Simulation summary

Compound; Case; Theory; Remark; Result
amorphous InGaZnO4 of low density (4.75 g/cm³); Zn atom (bonded to 5 O at 1.91 to 2.35 Å), defect-free, quenched sample 8; LAK on r²SCAN geometries; "such values missed their lab check; a learned potential made the glass"; ⁶⁷Zn quadrupolar coupling constant C_Q -33.5 MHz
a-SiO2 with a surface OH coverage of 4.1 per nm²; "reaction Ru(tmm)(CO)3 → Ru(tmm)(CO)2* + CO (Ru(tmm)(CO)3 = tricarbonyl(trimethylenemethane)ruthenium) at a full inhibitor layer of butanoic acid (bound by nPrCOOH + OH* → C4H7O2* + H2O; 3.4 per nm²), cell footprint 1.45 nm²"; HSE06-D3(BJ)//r²SCAN+rVV10; "not checked against measurements; one patch of a glass that a learned potential made; the separated products may be too high; the slab has a lower form"; net reaction energy with reactants and products at infinite separation 1.61 eV